Calculated properties

Task: estimate the scalar-relativistic r2SCAN result for a neutral Se atom interacting with a neutral Pd atom in vacuum (lowest electronic state found, the interaction energy over the bare nuclei's repulsion) (remark: not checked against measurements; the basis may hold a barely bound electron too tightly).
Answer: V(r)/[Z₁Z₂e²/(4πε₀r)] at a separation of 0.35 Å 0.0999

Task: estimate the scalar-relativistic r2SCAN result for an isolated pair of neutral Li and C atoms (lowest electronic state found, the interaction energy over the bare nuclei's repulsion) (remark: not checked against measurements).
Answer: V(r)/[Z₁Z₂e²/(4πε₀r)] at a separation of 1.2 Å 0.0110, V(r)/[Z₁Z₂e²/(4πε₀r)] at a separation of 1.3 Å 0.00192, V(r)/[Z₁Z₂e²/(4πε₀r)] at a separation of 1.4 Å -0.00518 and V(r)/[Z₁Z₂e²/(4πε₀r)] at a separation of 1.5 Å -0.0106

Task: estimate the scalar-relativistic r2SCAN result for a neutral Si atom interacting with a neutral Ca atom in vacuum (lowest electronic state found, the interaction energy over the bare nuclei's repulsion) (remark: not checked against measurements).
Answer: V(r)/[Z₁Z₂e²/(4πε₀r)] at a separation of 0.45 Å 0.100, V(r)/[Z₁Z₂e²/(4πε₀r)] at a separation of 0.5 Å 0.0827, V(r)/[Z₁Z₂e²/(4πε₀r)] at a separation of 0.6 Å 0.0593, V(r)/[Z₁Z₂e²/(4πε₀r)] at a separation of 0.7 Å 0.0452, V(r)/[Z₁Z₂e²/(4πε₀r)] at a separation of 0.8 Å 0.0354 and V(r)/[Z₁Z₂e²/(4πε₀r)] at a separation of 0.9 Å 0.0271

Task: estimate the scalar-relativistic r2SCAN result for a neutral Nb atom interacting with a neutral I atom in vacuum (lowest electronic state found, the interaction energy over the bare nuclei's repulsion) (remark: not checked against measurements).
Answer: V(r)/[Z₁Z₂e²/(4πε₀r)] at a separation of 0.8 Å 0.0160, V(r)/[Z₁Z₂e²/(4πε₀r)] at a separation of 0.9 Å 0.0115, V(r)/[Z₁Z₂e²/(4πε₀r)] at a separation of 1 Å 0.00846, V(r)/[Z₁Z₂e²/(4πε₀r)] at a separation of 1.1 Å 0.00628, V(r)/[Z₁Z₂e²/(4πε₀r)] at a separation of 1.2 Å 0.00466 and V(r)/[Z₁Z₂e²/(4πε₀r)] at a separation of 1.3 Å 0.00346